Calculated properties

a-HfO$_{2}$ between two W(110) contacts (6.2 extra O/nm²), model's 4 W atoms bonded to four W and three O in the electrode in a stack | PBEsol on r2SCAN geometries (remark: atoms' shifts narrowly missed their lab check; one small model of the interface; the stack has a lower, rebuilt form) | mean initial-state W 4f binding-energy shift (relative to the mean line inside the electrode): 0.81 eV | lowest initial-state W 4f binding-energy shift (relative to the mean line inside the electrode): 0.78 eV | highest initial-state W 4f binding-energy shift (relative to the mean line inside the electrode): 0.86 eV
amorphous SiO2 between W(110) electrodes with 1.8 more O per nm², model's 5 W atoms bonded to eight W and one O in the electrode in a stack | PBEsol on r2SCAN geometries (remark: atoms' shifts narrowly missed their lab check; one small model of the interface; the stack has a lower, rebuilt form) | mean initial-state W 4f binding-energy shift (relative to the mean line inside the electrode): 0.12 eV | lowest initial-state W 4f binding-energy shift (relative to the mean line inside the electrode): 0.00 eV | highest initial-state W 4f binding-energy shift (relative to the mean line inside the electrode): 0.18 eV